At the DFT-LDA level, thiospinel CuTi2S4 [Fd-3m] (+1% biaxial strain in the (001) plane) (remark: doubtful) shows a density of states N(E) averaged over approximately EF ± 0.4 eV of 0.449 states/eV per atom.